DFT results

RPBE ΔSCF on r²SCAN+rVV10 geometries predicts that a surface Cu atom (bonded to 2 H and 9 Cu; 0.1 Å above the adsorbate-free surface's top heavy atom) beside reacted GeH2 (split into Ge (on Cu) and 2 × H (on Cu)) on clean (111) surface of copper (adsorbed at a surface density of 1.14 × 10¹⁴ per cm²) (remark: its lab check passed, but had no case like this; other products may be lower) has a Cu 2p3/2 core-electron binding energy (CEBE) from E_F on a scale anchored to one measured line of 932.86 eV and a Cu 2p3/2 relative binding energy (substrate line set to zero) of 0.05 eV.